Calculated properties

At the r2SCAN+U level, Ca$_2$Nd$_2$FeNb$_3$O$_{14}$ (space group No. 13) shows a volume of 13 Å³/atom. At the r2SCAN+rVV10 level, RbKPbSnBr$_2$Cl$_4$(1 1 0) surface (space group No. 2) shows a surface energy of 0.2 J/m2. According to r2SCAN, Co$_2$ZrAl(1 1 1) surface (space group No. 225) has a surface energy of 2.5 J/m2. According to the study of a defect (r2SCAN+rVV10, against HSE06's band edges), hydrogen at an interstitial site ($\mathrm{H_{i}}$) in BaMgSbF (space group No. 129) has a defect's formation energy in mid-gap, under the growth that favours it of 1.57 eV. According to a learned potential (on structures that it relaxed and DFT didn't), Ba3Hf2TaNbO12 (space group R3m) (ion: Cu, by: interstitial, directions: 1) has a migration barrier for interstitial Cu along the easiest path, by a learned potential of 3.77 eV. At the r2SCAN level, Hf$_5$Zr$_3$As$_2$N$_8$Te$_2$(0001) surface (space group No. 156) shows a surface energy of 0.5 J/m2. According to HSE06, CaAs$_2$O$_6$ (space group No. 162) has a theoretical band gap of 5.8 eV. According to r2SCAN+DMFT at 1200 K with a fixed double counting, Zr$_3$NbMoMnGe$_3$ (space group No. 71) (double counting: fixed, kelvin: 1200) has a magnetic ions' share of the states at the poorer edge of the gap by DMFT, taken as 0 if there is no gap or a wide band sets it of 0.00 %. At the the study of adsorption in HSE06 (starting from r2SCAN's structures) level, the (001) surface of ZnGeMoO6 (space group P-421m) shows an adsorption energy of OH by HSE06 of 3.00 eV. According to r2SCAN+rVV10, Na$_3$ScGe$_2$Se$_6$ (space group No. 163) has a density of 4.10 g/cm³, an energy above competing phases of -2 meV/atom and a cohesive energy of 3.78 eV/atom. According to PBEsol, Ta4GeC3 (space group P63/mmc) has a magnetic moment of 0.0 μB/atom. According to HSE06, Rb$_2$GeCl$_4$ (space group No. 62) has a theoretical least direct gap of 4.66 eV and a theoretical band gap with spin-orbit coupling of 4.65 eV. At the r2SCAN level, Ra$_2$Zr$_6$N$_9$ (space group No. 147) shows a magnetic moment of 0.0 μB/atom. At the r2SCAN+rVV10 level, KLiZnGeP$_4$ (space group No. 82) shows a magnetic moment of 0.0 μB/atom. At the HSE06 level, MgRuGa$_2$ (space group No. 225) shows a theoretical band gap of 0.0 eV. At the HSE06 level, CrB2O6 (space group I-42m) shows a theoretical least direct gap of 2.53 eV.